DFT results

compound  space group  theory  heat of formation [eV atom⁻¹]
Ti4V2O9  P-3c1  HSE06 hybrid DFT  -2.99
Cu2BeSiSe2S2  P1, no. 1  HSE06 hybrid DFT  -0.66
Pb3MgS4  R-3m  r²SCAN+rVV10  -0.88
Ni3BeSi2  P-3m1, no. 164  GGA-PBEsol  -0.55
Pd3Ga2Sn4  P-3m1, no. 164  r2SCAN meta-GGA  -0.35
Sr2Nb2O7  P41212  r²SCAN+rVV10  -3.18
Ni4B2P  Pnma, no. 62  DFT-LDA  -0.39
PbGeClF3  P213, no. 198  r²SCAN+rVV10  -2.15